With HSE06 on r2SCAN geometries, we obtain for a Ga atom (bonded to 5 O at 1.90 to 1.96 Å) (the higher in coupling of 2 such) in amorphous Ga-Zn-O with Ga:Zn = 5:1 (defect-free, melt-quenched sample 4) (remark: such values missed their lab check; a learned potential made the glass) a ⁷¹Ga quadrupolar coupling constant C_Q of 19.9 MHz.

With LAK on r2SCAN geometries, we obtain for a Ga atom (bonded to 4 O; 3.21 Å from the defect) at an O vacancy holding two H (charge +2; as one H on metal and a hydroxyl; the missing O was bonded to 2 Ga and 1 Zn; nearest metals Ga at 1.7 Å, Ga at 1.9 Å, Zn at 2.3 Å, Zn at 2.7 Å and Ga at 3.4 Å) in amorphous Ga-Zn oxide (Ga:Zn = 1:1) (remark: such values missed their lab check; a learned potential made the glass) a ⁷¹Ga quadrupolar coupling constant C_Q of 10.4 MHz.

Calculations on a Ga atom (bonded to 5 O; to 4 O without the defect; 3.56 Å from the defect) at interstitial H (charge -1; as H on metal; nearest metals Ga at 1.5 Å, In at 2.2 Å, Ga at 2.7 Å, Ga at 3.1 Å and Ga at 3.2 Å) in amorphous In-Ga-O with In:Ga = 1:5 with DFT (r2SCAN) (remark: such values missed their lab check; a learned potential made the glass; usually not the lowest form at this charge) yield a ⁷¹Ga quadrupolar coupling constant C_Q of 11.4 MHz and an EFG asymmetry parameter η of 0.67.

With LAK on r2SCAN geometries, we obtain for a Ga atom (bonded to 4 O; 3.71 Å from the defect) at an O vacancy (charge 0; the missing O was bonded to 3 Ga; nearest metals Ga at 1.3 Å, Ga at 1.8 Å, Ga at 2.9 Å, Zn at 3.4 Å and Ga at 3.5 Å) in amorphous Ga-Zn-O with Ga:Zn = 2:1 (remark: such values missed their lab check; a learned potential made the glass; includes a lasting rearrangement of the glass) a ⁷¹Ga quadrupolar coupling constant C_Q of -16.1 MHz.

Calculations on a Ga atom (bonded to 4 O; 3.24 Å from the defect) at an O vacancy holding one H (charge -1; as H on metal; the missing O was bonded to 3 Ga; nearest metals Ga at 1.9 Å, Ga at 1.9 Å, Ga at 2.0 Å, Ga at 2.6 Å and Ga at 3.2 Å) in amorphous Ga$_{2}$O$_{3}$ with DFT (r2SCAN) (remark: such values missed their lab check; a learned potential made the glass; metals trap two of the electrons) yield a ⁷¹Ga quadrupolar coupling constant C_Q of 6.9 MHz and an EFG asymmetry parameter η of 0.74.

Calculations on a Ga atom (bonded to 4 O at 1.80 to 1.93 Å) in non-crystalline In–Ga–Zn oxide with [In]:[Ga]:[Zn] = 1:4:1 (defect-free, melt-quenched sample 7) with HSE06 on r2SCAN geometries (remark: such values missed their lab check; a learned potential made the glass) yield a ⁷¹Ga quadrupolar coupling constant C_Q of -31.3 MHz.

Calculations on a Ga atom (bonded to 4 O at 1.83 to 1.85 Å) in amorphous In-Ga oxide (In:Ga = 1:2) (defect-free, quenched sample 7) with HSE06 on r2SCAN geometries (remark: such values missed their lab check; a learned potential made the glass; the sign means little, as η is near 1) yield a ⁷¹Ga quadrupolar coupling constant C_Q of -14.4 MHz.